DFT results

In3Se2S [Cm], sheet, 1 layer by PBE+D3(BJ) => average distance from each atom to its closest neighbor 2.594 Å, thickness d from the bottommost to the topmost atom 5.474 Å, unit cell dimension a 3.966 Å, lattice constant b 20.55 Å
BaSi [Cmcm], (100) surface, 5.0 Å film by PBEsol => average distance from each atom to its closest neighbor 2.766 Å, slab thickness d between the centres of the outermost atoms 3.295 Å, shortest interatomic distance d_min 2.401 Å
hexagonal CdS(11-20), slab thickness = 10.5 Å by PBE => average distance from each atom to its closest neighbor 2.522 Å, slab thickness d between the centres of the outermost atoms 8.680 Å, shortest interatomic distance d_min 2.472 Å
In6As5Sb(010) [Cm], slab thickness = 13.1 Å by PBEsol => average distance from each atom to its closest neighbor 2.636 Å, slab thickness d between the centres of the outermost atoms 11.50 Å, shortest interatomic distance d_min 2.610 Å